First-principles data

tetragonal PbTiO₃(100) with a Cu₂ZnSnSe₄(100) overlayer by r2SCAN+rVV10 -> ideal work of separation 0.343 J/m^2, minimum interfacial distance 2.82 Å, interface dipole -0.655 eV
MgAl₂Se₄(0001) with a Ge₂Sb₂Te₅(0001) overlayer by r2SCAN+rVV10 -> ideal work of separation 0.201 J/m^2, minimum interfacial distance 3.75 Å, interface dipole 0.143 eV
CsHgF₃(110) with a NbSe₂(0001) overlayer by r2SCAN+rVV10 (remark: this method failed a lab check: work of separation) -> ideal work of separation 0.268 J/m^2
Re(0001) on TaN-ended Ta2N(10−11) (ε-Fe2N structure) by r2SCAN+rVV10 -> ideal work of separation 3.59 J/m^2, adhesion work (no more than twice the surface energy of the metal) 3.59 J/m^2, contact angle (CA) 83.2 degrees, film–substrate separation 2.11 Å